First-principles data

## CeKP2S6 [P2_1/c]
DFT-r2SCAN results
heat of formation: -1.17 eV per atom

## CeTe3TlZn [Cmcm]
r2SCAN+rVV10 results
heat of formation: -0.98 eV per atom

## Br6LiNpPb [P-31c]
r2SCAN+U results
heat of formation: -1.59 eV per atom

## Pd2RhY5 [Pbam]
DFT-r2SCAN results
heat of formation: -0.69 eV per atom

## Al14Fe3Y2 [P6_3/mmc]
DFT-r2SCAN results
heat of formation: -0.34 eV per atom

## Ge2Y [Cmmm]
DFT-r2SCAN results
heat of formation: -0.61 eV per atom

## Ni8SbSn2 [Immm]
DFT-r2SCAN results
heat of formation: -0.09 eV per atom

## V2Ga [Cmcm]
DFT-r2SCAN results
heat of formation: -0.24 eV per atom

## Al2HfTa2 [P4/mbm]
DFT-r2SCAN results
heat of formation: -0.29 eV per atom

## Cr4NbZr [F-43m]
DFT-r2SCAN results
heat of formation: 0.16 eV per atom

## C28H26N4O8 [P-1]
r2SCAN+rVV10 results
heat of formation: -0.28 eV per atom

## C8H21NO4S [P-1]
r2SCAN+rVV10 results
heat of formation: -0.43 eV per atom

## AlFeRh2 [P4/mmm]
DFT-r2SCAN results
heat of formation: -0.71 eV per atom

## Ni4Pt3Rh2 [C2/m]
DFT-r2SCAN results
heat of formation: -0.03 eV per atom

## Sr3Fe2IrO9 [P-3m1]
r2SCAN+U results
heat of formation: -2.21 eV per atom

## Li2MnO8P2V [P2_1/m]
r2SCAN+U results
heat of formation: -2.53 eV per atom